ordered PbGe0.5Sn0.5 (space group P3m1) was studied in SevenNet-l3i5 (machine-learned potential), where its elastic constant C44 equals 3.31 GPa, its Poisson's ratio (Hill average) equals 0.439, its longitudinal speed of sound in a polycrystal equals 2.626 km/s, its transverse speed of sound in a polycrystal equals 0.869 km/s and its elastic Debye temperature equals 89.94 K.
Within LDA, magnesium lead zinc telluride (Mg2PbZn3Te6) (space group P3m1) is found to have an electron effective mass of 0.74 m_e.
Within LDA, intermetallic MnFe2Pd3 (space group P4/mmm) (+4.5% [001]/[100] shear strain) is found to have a density of states within about 0.2 eV of the Fermi level of 0.734 states/eV per atom, a spin polarisation near the Fermi level of -54.75 %, a largest spin moment on one atom of 3.465 μB, an energy relative to the unstrained cell of 9.100 meV/atom and a shear stress of 4.978 GPa.
ordered Hf0.625Zr0.375N (space group Cm) was studied in PET-OMAD-S (machine-learned potential), where its shear modulus (Hill average) equals 146.0 GPa, its Young's modulus (Hill average) equals 368.4 GPa, its Poisson's ratio (Hill average) equals 0.261, its longitudinal speed of sound in a polycrystal equals 6.265 km/s, its transverse speed of sound in a polycrystal equals 3.562 km/s and its elastic Debye temperature equals 521.9 K.
titanium germanide (TiGe) (space group P63/mmc) was studied in LDA, where its volume equals 20 Å³/atom.
Within MS2, intermetallic Fe2Co3Pd3 (space group P4mm) (keeping the Fe2Co3Ni3 lattice) is found to have a density of states within about 0.2 eV of the Fermi level of 0.504 states/eV per atom, a spin polarisation near the Fermi level of -42.94 % and a largest spin moment on one atom of 2.928 μB.
CdMnSeTe (space group Cm) was studied in SevenNet-l3i5 (machine-learned potential), where its volume equals 31 Å³/atom.
Within PBE0@PBE, ordered Cd0.25Hg0.25Zn0.5S (space group Cm) (at p = 1.5 GPa) is found to have a calculated band gap of 2.6 eV.
FeCo2Si6 (space group P-3m1) was studied in LAK, where its density of states within about 0.2 eV of the Fermi level equals 0.486 states/eV per atom.
sodium gadolinium bromide (Na3GdBr6) (space group R3) (uniaxial strain ε = -0.75% along [0001]) was studied in PET-OMat-S (machine-learned potential), where its energy relative to the unstrained cell equals 0.098 meV/atom and its uniaxial stress, positive in tension equals -0.129 GPa.
tantalum sulfide (Ta2S5) (space group Cmmm) was studied in r2SCAN, where its density of states within about 0.2 eV of the Fermi level equals 0.502 states/eV per atom.
Within HSE06@PBE, ordered Mg0.5Zn0.5Se (space group R-3m) (uniaxially strained by +2% along [0001], zero transverse strain) is found to have a calculated band gap of 1.0 eV.
Within r2SCAN, ordered Zr0.25Ti0.75Si (space group P21/m) (uniaxial strain ε = +0.75% along [010]) (remark: doubtful: the average over energy may be far from the value at the Fermi level itself, and can even change the other way) is found to have a density of states within about 0.4 eV of the Fermi level of 0.360 states/eV per atom.
Within PBE, intermetallic Rh2Cu (space group I4/mcm) (under biaxial strain of +1.5% in the (100) plane) is found to have a volume of 14 Å³/atom.
BAl3N4 (space group Cm) was studied in SCAN, where its electron effective mass equals 0.44 m_e.
A sheet of ZrS2 was studied in optB88-vdW, where its mean in-plane Young's modulus of the sheet equals 75.05 N/m.
Within GLLB-SC, ordered Ge0.25Si0.75O2 (space group P-4) (uniaxially strained by +3% along [100], zero transverse strain) is found to have a calculated band gap of 8.8 eV.
Within PBE, CoAl (space group Pmm2) (started as Pmm2) is found to have a formation energy of -0.3 eV/atom. Experiment gives CoAl (Pm-3m) a formation enthalpy of -108 kJ/mol.
SbB2N3 (space group Fmm2) was studied in r2SCAN+rVV10 (remark: doubtful), where its density of states within about 0.2 eV of the Fermi level equals 0.125 states/eV per atom.
Within PBE, magnesium copper oxide (Mg5CuO6) (space group P2/m) is found to have a density of 4.034 g/cm³, a mean distance to the nearest neighbour of 2.070 Å, a lattice constant a of 5.172 Å, a lattice constant b of 3.034 Å, a lattice constant c of 7.376 Å and a β of the conventional cell of 91.53 °.
Within PBE+D3(BJ), MoSTe (space group P-3m1) (under biaxial strain of +1.6% in the (0001) plane) is found to have a lattice constant a of 3.372 Å, a lattice constant c of 12.85 Å, a density of 6.708 g/cm³, a mean distance to the nearest neighbour of 2.527 Å, a shortest distance from Mo to its first shell of neighbours of 2.433 Å and a longest distance from Mo to its first shell of neighbours of 2.714 Å.
magnesium zinc oxide (MgZn2O3) (space group Imm2) (uniaxial strain ε = -2% along [010]) was studied in PBE, where its energy relative to the unstrained cell equals 1.921 meV/atom and its uniaxial stress, positive in tension equals -2.415 GPa.
Within PET-MAD-S 1.6 (machine-learned potential), Cr4GaAlC2 (space group P-6m2) (+0.5% biaxial strain in the (0001) plane) is found to have a volume of 11 Å³/atom.
Within HSE06@PBE, ordered MoSe0.5Te1.5 (space group P-6m2) (under biaxial strain of -3% in the (0001) plane) is found to have a calculated smallest direct gap of 1.038 eV.
Within PBEsol, Pb3Si3N8 (space group P-6) is found to have a volume of 14 Å³/atom.
ordered In0.5Al0.5N (space group P3m1) was studied in MACE-MPA-0 (machine-learned potential), where its volume equals 13 Å³/atom.
indium gallium oxide (InGaO3) (space group Pnma) was studied in r2SCAN, where its electron effective mass equals 0.20 m_e.
Within r2SCAN, hafnium titanium niobium oxide (HfTi2NbO8) (space group Cmmm) (remark: doubtful: it includes the strain energy of another functional's geometry) is found to have a formation energy of -3.3 eV/atom.
YNi2B2 (space group C2/c) was studied in PBE, where its magnetic moment equals 0.0 μB/atom.
magnesium titanium sulfide (MgTiS3) (space group P1) (+0.75% [100]/[010] shear strain) was studied in r2SCAN, where its mean distance to the nearest neighbour equals 2.371 Å, its shortest distance from Mg to its first shell of neighbours equals 2.456 Å and its longest distance from Mg to its first shell of neighbours equals 2.658 Å.
Within optB88-vdW, an isolated sheet of ZrSSe (biaxial strain ε∥ = +3%) (remark: doubtful) is found to have an ionization potential of 6.3 eV.
Ge3C (space group P3m1) (under biaxial strain of -1.6% in the (0001) plane) was studied in PBE (remark: doubtful), where its mean Fermi velocity equals 4.834 10⁵ m/s.